Calculated properties

BaSrHf2O6 (space group I-42m), (100) surface, 8.8 Å film
functional: GGA-PBE
γ_surf: 1.2 J/m²

L10 NiPd (space group #123)
functional: MEAM (force field)
bulk modulus K: 188 GPa

KCaCO3F(11-20) surface (space group #187), 5.2 Å film
functional: GGA-PBE
γ_surf: 0.4 J/m²

silver metagermanate (space group #59)
functional: r2SCAN meta-GGA
V/N: 14 Å^3/atom

TiVGe4(110) surface (space group #22), 4.3 Å film
functional: rSCAN
D(E) averaged from about 0.2 eV below to about 0.2 eV above EF: 0.415 states/eV per atom

HfTa3 (space group #65)
functional: WC
theoretical band-gap energy: 0.0 eV

vacancy-ordered double perovskite rubidium hexachlorotitanate(IV), (111) surface, 17.7 Å film
functional: HSE06 hybrid DFT
theoretical band-gap energy: 3.5 eV

FeCoPd(110) surface (space group #107), 7.8 Å film
functional: GGA-PBEsol
vacuum work function: 4.8 eV

Ge2SSe (space group #26), atomically thin sheet, 1 layer
functional: DFT-LDA
remark: doubtful: it includes the strain energy of another functional's geometry
formation energy per atom: -0.2 eV per atom

FePdNi2(100) surface (space group #139), 5.4 Å film
functional: GGA-PBEsol
γ_surf: 2.4 J/m²

Hf2Ti2CN3 (space group R-3m), (11-20) surface, 7.8 Å film
functional: GGA-PBE
γ_surf: 2.8 J/m²

lithium tetrachlorogallate (space group #12), atomically thin sheet, 3 layers
functional: r2SCAN meta-GGA
CBM depth below vacuum: 4.3 eV

In2AlPAs2(010) surface (space group #44), 12.5 Å film
functional: SCAN
remark: doubtful: it includes the strain energy of another functional's geometry
γ_surf: 0.6 J/m²

zinc-blende cadmium(II) selenide (space group #216), substitutional Cu impurity at the Cd site (Cu_Cd), 1 in 16
functional: HSE06 hybrid DFT
remark: doubtful: the step to a band edge, which was taken from another method's bands, may not hold here
theoretical energy separation between the highest filled and lowest empty states: 0.340 eV

InGaO2, atomically thin sheet
functional: GGA-PBEsol
D(E) averaged from about 0.4 eV below to about 0.4 eV above EF: 0.121 states/eV per atom

Hf4PdCd (space group C2/m)
functional: PET-MAD-S 1.6 (machine-learned potential)
shear modulus (VRH average): 45.82 GPa
Young's modulus (Voigt–Reuss–Hill average): 120.9 GPa

AlGaN2 (space group P-4m2), (100) surface, 14.1 Å film
functional: r2SCAN meta-GGA
mean NN distance: 1.884 Å
z_max − z_min of the slab's atomic positions: 12.59 Å
closest atom–atom distance: 1.784 Å

LaMg4Si3 (space group #123), neutral missing Si atom (v_Si) (8-fold site), 32-atom cell, from the pure elements
functional: GGA-PBEsol
defect formation enthalpy ΔHf: 1.2 eV

Zr3S4Se2 (space group #12), atomically thin sheet, 1 layer
functional: DFT-LDA
remark: doubtful
effective mass of electrons: 0.40 m0

gallium(III) hydride (space group #227)
functional: PET-OMat-S (machine-learned potential)
formation energy per atom: 0.2 eV per atom

Cd4S3O (space group #215)
functional: PBE+D3(BJ)
directionally averaged hole effective mass (harmonic mean): 0.221 m0
shear modulus (VRH average): 11.85 GPa
Young's modulus (Voigt–Reuss–Hill average): 33.56 GPa
maximum phonon frequency at Γ (simulation cell): 380.4 1/cm
CdO–CdS mixing energy (F-43m endmembers as reference): 37.00 meV/atom
Hill-averaged Poisson ratio: 0.416

alpha-cristobalite SiO2 (space group P43212), (001) surface, 8.8 Å film
functional: HSE06@PBE
CBM depth below vacuum: 3.9 eV
experimental value: SiO2 (amorphous): electron affinity = 0.9 eV (300 K, approximate)

Zn4TeSe2O (space group P-42m)
functional: MACE-MPA-0 (machine-learned potential)
shear modulus (VRH average): 19.26 GPa
Young's modulus (Voigt–Reuss–Hill average): 52.31 GPa
maximum phonon frequency at Γ (simulation cell): 363.9 1/cm
Zn4TeSe3–Zn4TeO3 mixing energy (P-43m endmembers as reference): 44.47 meV/atom
Hill-averaged Poisson ratio: 0.358
polycrystalline longitudinal elastic wave velocity vl: 3.976 km/s

alpha-AlF3 (space group R-3c), (10-10) surface, 4.3 Å film
functional: GGA-PBEsol
theoretical minimum direct energy gap: 6.444 eV
experimental value: bulk AlF3 (R-3c): band gap = 11.0 eV (approximate value)

Ga2SeS (space group #156), atomically thin sheet, 2 layers
functional: PBE+D3
remark: doubtful
CBM depth below vacuum: 4.3 eV

MgZn2S3 (space group #160), neutral missing S atom (v_S) (next to 4 Zn), 24-atom cell
functional: PBEsol+D3
theoretical widest band gap in the vicinity of the Fermi level: 1.675 eV
theoretical energy separation between the highest filled and lowest empty states: 1.675 eV

MoPAs(110) surface (space group #36), 12.4 Å film
functional: GGA-PBEsol
vacuum work function: 5.0 eV

Fe3CoNi8 (space group #47)
functional: GGA-PBE
D(E) averaged from about 0.4 eV below to about 0.4 eV above EF: 0.838 states/eV per atom
spin polarisation near the Fermi level: -56.79 %
largest single-site spin moment (m_max): 2.888 μB

W2MoTaN4(11-20) surface (space group #156), 7.2 Å film
functional: SevenNet-0 (machine-learned potential)
γ_surf: 1.4 J/m²

scandium monoantimonide, (001)-cut slab, about 12 Å thick, with Lu for the outermost Sc
functional: GGA-PBEsol
vacuum work function: 4.3 eV

Al4P2AsSb (space group #160), substitutional Ge impurity at the Sb site (Ge_Sb), 1 in 4
functional: DFT-LDA
remark: doubtful: the moment doesn't fit the electron count, so bands are partly filled on this k-mesh
total spin magnetic moment of the cell: 0.555 μB
largest single-site spin moment (m_max): 0.145 μB

hcp copper
functional: PBE+D3(BJ)
D(E) averaged from about 0.2 eV below to about 0.2 eV above EF: 0.320 states/eV per atom
average electron speed at the Fermi level: 9.800 10⁵ m/s